[r²SCAN+rVV10] HfCp(NMe2)3 adsorbed on chlorinated rutile TiO2(110), with 2.6 terminal Cl and 2.6 bridging Cl per nm², coverage 0.87 per nm², intact (remark: the gap nearly closes, so it's sensitive to the cell and method): shortest nonbonded distance from adsorbate H to surface Ti = 2.85 Å, largest change in Hf-N bond length on adsorption = 0.035 Å, largest change in Hf-C bond length on adsorption = -0.032 Å, largest change in C-N bond length on adsorption = -0.014 Å